hydroxylated monoclinic HfO₂(-111) with 2.3 terminal OH and 2.3 bridging OH per nm², after 4.6 exchanges per nm² of OH for Cl, one impact of a neutral 25 eV Ar atom, θ = 0°, impact point 0.1 Å from the uppermost Hf atom, impact parameter 1.97 Å to an Cl at +1.2 Å and 0.10 Å to an Hf at −0.3 Å relative to the top, Ts = 0 K, depth positive below the highest host atom, negative above by r2SCAN molecular dynamics (remark: the total energy wasn't well conserved; one trajectory, not a mean) → kinetic energy of the substrate at t = 36.3 fs 8.12 eV, kinetic energy of the substrate at t = 47.8 fs 11.14 eV, kinetic energy of the substrate at t = 57 fs 9.92 eV, kinetic energy of the substrate at t = 66 fs 9.31 eV, kinetic energy of the substrate at t = 75.1 fs 8.54 eV, kinetic energy of the substrate at t = 117.7 fs 4.65 eV
bare Si(100), with buckled dimers (p(2×2)), one impact of a neutral 25 eV F atom, incident along the normal, on a line that passes 1.79 Å from Si at the top and 0.84 Å from Si 1.4 Å below the top, slab at 0 K, depths below the host's highest atom, negative above it by r2SCAN molecular dynamics (remark: one trajectory, not a mean) → kinetic energy of the substrate at t = 0.6 fs 0.00 eV, kinetic energy of the substrate at t = 4.4 fs 0.00 eV, kinetic energy of the substrate at t = 8.2 fs 0.02 eV, kinetic energy of the substrate at t = 12 fs 0.06 eV, kinetic energy of the substrate at t = 15.7 fs 0.08 eV, kinetic energy of the substrate at t = 19.5 fs 0.17 eV
α-quartz SiO₂(0001) with 9.7 geminal silanols/nm² and 2.8 added HF/nm², one impact of a neutral 50 eV Ar atom, incident along the normal, on a line that passes 1.49 Å from H 2.4 Å above the top and 1.65 Å from O 1.6 Å above the top, slab at 0 K, depths below the host's highest atom, negative above it by r2SCAN molecular dynamics (remark: the total energy wasn't well conserved; one trajectory, not a mean) → kinetic energy of the substrate at t = 27.6 fs 8.73 eV, kinetic energy of the substrate at t = 29.6 fs 13.75 eV, kinetic energy of the substrate at t = 47.8 fs 29.09 eV, kinetic energy of the substrate at t = 94.3 fs 18.03 eV, kinetic energy of the substrate at t = 175 fs 17.56 eV, kinetic energy of the substrate at t = 252.1 fs 15.33 eV